According to r2SCAN+rVV10, monoclinic Mo₃TiSe₄Te₄ (space group Pm) has a density of states N(E) averaged over approximately EF ± 0.4 eV of 0.355 states/eV per atom. According to DFT (r2SCAN), monoclinic ordered Hf₂.₅Ti₀.₅CN₂ (space group C2/m) (biaxial ε∥ = +1%, (001) plane) has a density of states N(E) averaged over approximately EF ± 0.4 eV of 0.276 states/eV per atom, a strain energy of 4.199 meV per atom and an average in-plane normal stress (+ tensile, − compressive) of 5.940 GPa.